Simulation summary

Compound & Symmetry & Functional & r2SCAN electron mean free path at 300 K [nm] \\
\hline
Lu$_3$HfCu$_4$Sn$_4$ & P-43m & phonons alone in r²SCAN, at 300 K & 15.6 \\